Computed values

formula	space group	system	method	remark	result
HfTi$_{4}$C$_{5}$	I4/m	-	PBEsol	-	N(E) within ~0.2 eV of E$_{F}$ 0.148 states/eV per atom; VRH shear modulus G 184.7 GPa; E$_{VRH}$ 448.1 GPa; elastic modulus C$_{11}$ 528.3 GPa; elastic modulus C$_{12}$ 135.2 GPa; elastic modulus C$_{13}$ 118.8 GPa
Ti$_{4}$Mo$_{3}$	C2/m	(110) face, 8.0 Å film	PBEsol	-	N(E) within ~0.2 eV of E$_{F}$ 1.243 states/eV per atom
LaTa$_{2}$Ru$_{3}$	P4/mmm	(110) face, 8.9 Å film	PBEsol	-	N(E) within ~0.2 eV of E$_{F}$ 0.937 states/eV per atom
YScZnIn	F$\bar{4}$3m	(110) face, 5.0 Å film	HSE06	-	N(E) within ~0.2 eV of E$_{F}$ 0.983 states/eV per atom
Ta$_{5}$Ru$_{6}$Ni	Immm	(001) face, 12.8 Å film	PBEsol	-	N(E) within ~0.2 eV of E$_{F}$ 0.732 states/eV per atom
Hf$_{2}$GaC	P6$_{3}$/mmc	(11$\bar{2}$0) face, 6.5 Å film	HSE06	-	N(E) within ~0.2 eV of E$_{F}$ 0.478 states/eV per atom
ThN	-	thin film exposing the (001) face, about 13 Å thick, with Ti for the outermost Th	PBEsol	-	N(E) within ~0.2 eV of E$_{F}$ 0.734 states/eV per atom
Fe2PtPdNi2	P4/mmm	-	HSE12s	doubtful: the run may have ended in a false, metastable or unconverged electronic or spin state	N(E) within ~0.2 eV of E$_{F}$ 0.323 states/eV per atom; spin polarization ratio near the Fermi energy -34.97 %; maximum spin magnetic moment on a single atom 3.474 μ_B
Au$_{2}$Cu$_{3}$	I4/mmm	(101) face, 9.0 Å film	rMS-RPBEl	-	N(E) within ~0.2 eV of E$_{F}$ 0.290 states/eV per atom
AuAgBiSe3	P21/m	(010) surface, 6.1 Å film	vdW-DF	-	N(E) within ~0.2 eV of E$_{F}$ 0.194 states/eV per atom
CsRh$_{2}$As$_{2}$	I4/mmm	-	LDA	-	N(E) within ~0.2 eV of E$_{F}$ 0.326 states/eV per atom
Ir$_{2}$CoPt	R3m	(11$\bar{2}$0) face, 5.4 Å film	HSE06	-	N(E) within ~0.2 eV of E$_{F}$ 0.474 states/eV per atom; spin polarization ratio near the Fermi energy -14.01 %; maximum spin magnetic moment on a single atom 2.419 μ_B
YNiZnSi$_{2}$	I$\bar{4}$m2	-	r²SCAN-L	-	N(E) within ~0.2 eV of E$_{F}$ 0.229 states/eV per atom
CsPtF$_{6}$	-	thin film exposing the (11$\bar{2}$0) face, about 8 Å thick (on the ordered crystal's own axes), with Br for the outermost F	HISS+SOC	-	N(E) within ~0.2 eV of E$_{F}$ 0.537 states/eV per atom
Ti$_{3}$Pd$_{3}$Ge$_{2}$Si	-	thin film exposing the (10$\bar{1}$0) face, about 11 Å thick (on the ordered crystal's own axes)	HSE06	-	N(E) within ~0.2 eV of E$_{F}$ 0.455 states/eV per atom
Mg$_{5}$YAg$_{6}$	P2/m	(001) face, 21.3 Å film	optB86b-vdW	-	N(E) within ~0.2 eV of E$_{F}$ 0.397 states/eV per atom